Within r²SCAN+rVV10 shifted to the HSE06 gap, Sr2CaBiN (P4/mmm, tetragonal) is found to have an ordinary refractive index at 589 nm of 3.59 and a real part of the refractive index for E ∥ c at 589 nm of 3.46.
C8H6F3N5O2 (P-1, triclinic) was studied in r²SCAN+rVV10 shifted to the HSE06 gap, where its index of refraction at 589 nm along a principal axis tilted 50° from b equals 1.45, its index of refraction at 589 nm along a principal axis tilted 40° from b equals 1.79 and its refractive index (589 nm, 44° from c) equals 1.95.
Within r²SCAN shifted to the HSE06 gap with spin–orbit coupling, Li4RaBi2 (R-3m, rhombohedral) is found to have an ordinary refractive index at 589 nm of 3.70 and a real part of the refractive index for E ∥ c at 589 nm of 3.41.
Within r²SCAN shifted to the HSE06 gap, CsNaPdH2 (I4mm) is found to have an ordinary refractive index at 589 nm of 3.35 and a real part of the refractive index for E ∥ c at 589 nm of 2.09.
Within r²SCAN+U shifted to the HSE06 gap, Li3MnAsO6 (C2, monoclinic) is found to have an index of refraction at 589 nm for light polarized perpendicular to the ab-plane of 1.94, a refractive index nb at 589 nm of 2.13 and a real part of the refractive index for E ∥ a at 589 nm of 2.14.
Within r²SCAN+U shifted to the HSE06 gap, CsCeZn2Br8 (R-3, rhombohedral) is found to have an ordinary refractive index at 589 nm of 1.76 and a real part of the refractive index for E ∥ c at 589 nm of 1.78.
Within r²SCAN shifted to the HSE06 gap, LiLa2CuO2Te2 (P-4m2, tetragonal) is found to have an ordinary refractive index at 589 nm of 2.76 and a real part of the refractive index for E ∥ c at 589 nm of 2.68.
Within r²SCAN+rVV10 shifted to the HSE06 gap, cesium hexachloroprotactinate(IV) (P-3m1, trigonal) is found to have an ordinary refractive index at 589 nm of 1.72 and a real part of the refractive index for E ∥ c at 589 nm of 1.70.